1. Mg3Y2Co2 (space group Cmmm), (100) surface, 9.3 Å film: HSE06 work function 3.35 eV
2. Ta3Mo (space group Pmma), (100) surface, 11.5 Å film: PBEsol work function 4.81 eV
3. TiVInC (space group P63mc): MACE-MPA-0 (machine-learned potential) (remark: without LO-TO splitting) top optical phonon 534 cm⁻¹
4. CrMnAl$_2$, thin (110)-oriented layer, slab thickness of about 10 Å: PBEsol lattice constant a 4.098 Å, lattice constant b 5.893 Å, mean distance to the nearest neighbour 2.387 Å, height between the outermost atoms 8.704 Å
5. HfZrMoZn (space group P4mm, no. 99), (110) slab, t$_{film}$ = 7.1 Å: r²SCAN+SOC (remark: doubtful) density of states within about 0.2 eV of the Fermi level 1.021 states/eV per atom
6. Ti$_2$AlSn (space group P4/mmm, no. 123), neutral aluminum on the tin site, relative to the pure elements, supercell of 32 atoms: r²SCAN+rVV10 defect formation energy -0.27 eV
7. Ca$_2$CdSbBr$_3$ (space group P4/mmm, no. 123): r²SCAN density 4.140 g/cm³, mean distance to the nearest neighbour 2.893 Å, lattice constant a 6.237 Å, lattice constant c 5.712 Å, mean distance from Ca to its 6 nearest neighbours 3.031 Å, mean distance from Cd to its 6 nearest neighbours 3.031 Å
8. RbTl$_3$I$_4$ (space group Cmmm, no. 65), neutral oxygen interstitial, 32-site supercell: PBEsol calculated widest gap near the Fermi level 1.946 eV, calculated gap between filled and empty levels 1.946 eV
9. CaMgS$_2$ (space group Cmcm, no. 63): PBEsol+D3(BJ) (remark: doubtful: it includes the strain energy of another functional's geometry) energy of formation -1.88 eV per atom
10. Fe$_2$Co$_3$Pd (space group P3m1, no. 156): EAM (force field) elastic constant C44 46.24 GPa, Poisson's ratio (Hill average) 0.361
11. Ti$_3$TaRu$_3$Co (space group P4mm, no. 99), neutral missing ruthenium atom (next to 1 Co, 5 Ru, 4 Ta and 4 Ti), relative to the pure elements, supercell of 32 atoms: PBEsol (remark: doubtful) defect formation energy 2.35 eV
12. HfTiGe4 (space group C2/m), (110) surface, 11.8 Å film: optB88-vdW (remark: doubtful: it includes the strain energy of another functional's geometry) surface energy 1.18 J/m²